OFR2 run on ordered SrTa0.5Nb0.5O3 (P4/mmm, no. 123), neutral interstitial Ta (Ta_{i}), relative to the pure elements, supercell of 30 atoms (remark: doubtful: it includes the strain energy of another functional's geometry) finished: defect formation energy = 7.3 eV
DFT-r2SCAN run on ScCuOS (101) (P4/nmm, no. 129), 9.9-Å-thick slab finished: ionization potential (IP) = 4.5 eV
DFT-r2SCAN run on Y3Pt2AuZn3, (10-10) slab, film thickness ~13 Å finished: electron work function = 3.4 eV
DFT-HSE06 run on TaGe (P213), Sn substituting for Ge, 1 in 16 finished: substitutional energy = 1.0 eV